Calculated properties

## Na3V6N11 (P4bm), at 4 GPa
GGA-PBEsol results
volume: 12.8 Å³ per atom

## HfZrSiGeO8 (#119)
SevenNet-0 (machine-learned potential) results
remark: without LO-TO splitting
top optical phonon: 938 cm⁻¹